| crystal | space group | functional | remark | onset of direct absorption at 1 per μm [eV] | calculated onset above band gap [eV] | onset of direct absorption at 10 per μm [eV] | direct absorption at 589 nm [per μm] | efficiency of an ideal solar cell 0.5 μm thick by direct absorption [%] |
|---|---|---|---|---|---|---|---|---|
| monoclinic Ca$_3$O$_5$Si | Cm | r2SCAN shifted to the HSE06 gap | - | 5.65 | 0.18 | 6.88 | 0.00 | 0.0 |
| Na2YGaCl6 | R3 | r2SCAN+rVV10 shifted to the HSE06 gap | - | 4.97 | 0.11 | 4.98 | 0.00 | 0.0 |
| K$_3$PO$_4$·7H$_2$O | P2$_1$ | r2SCAN shifted to the HSE06 gap | - | 7.64 | 1.33 | 8.16 | 0.00 | 0.0 |
| BiCl$_6$Sc | C2 | r2SCAN shifted to the HSE06 gap+SOC | - | 4.19 | 0.04 | 4.19 | 0.00 | 0.0 |
| CsSbO2 | C2/c | r2SCAN shifted to the HSE06 gap | - | 3.47 | 0.05 | 4.49 | 0.00 | 1.2 |
| AgBr$_5$LaRb | C2/c | r2SCAN+rVV10 shifted to the HSE06 gap | - | 4.45 | 0.06 | 4.68 | 0.00 | 0.0 |
| K$_2$P$_2$S$_7$Sc | P$\bar{1}$ | r2SCAN+rVV10 shifted to the HSE06 gap | - | 3.34 | 0.10 | 3.65 | 0.00 | 2.0 |
| BrI$_2$Rb$_3$ | P$\bar{3}$m1 | r2SCAN+rVV10 shifted to the HSE06 gap | - | 4.92 | 0.04 | 5.92 | 0.00 | 0.0 |
| AgCsMgS$_2$ | Cmme | r2SCAN+rVV10 shifted to the HSE06 gap | - | 3.50 | 0.24 | 4.32 | 0.00 | 1.5 |
| C8H10N6O5 | P21 | r2SCAN+rVV10 shifted to the HSE06 gap | - | 3.43 | 0.00 | 3.48 | 0.00 | 1.6 |
| CsRbPb2F6 | Amm2 | r2SCAN shifted to the HSE06 gap+SOC | - | 4.05 | 0.00 | 4.86 | 0.00 | 0.0 |
| ClH$_2$O$_2$Tb | P2$_1$/m | r2SCAN shifted to the HSE06 gap | 4f levels left out | 7.00 | 0.78 | 7.30 | 0.00 | 0.0 |
| CrO$_4$Ta | P2/c | r2SCAN+U shifted to the HSE06 gap | - | 4.18 | 0.22 | 4.75 | 0.00 | 0.0 |
| Cl$_5$Li$_2$Y | Cmcm | r2SCAN+rVV10 shifted to the HSE06 gap | - | 6.10 | 0.38 | 6.37 | 0.00 | 0.0 |
| N$_{12}$Rb$_2$Zn | Pca2$_1$ | r2SCAN shifted to the HSE06 gap | - | 5.27 | 0.01 | 5.48 | 0.00 | 0.0 |
| C$_{11}$H$_{15}$CrN$_2$O$_{10}$ | C2/c | r2SCAN+rVV10 shifted to the HSE06 gap | - | 3.92 | 0.33 | 4.57 | 0.00 | 0.2 |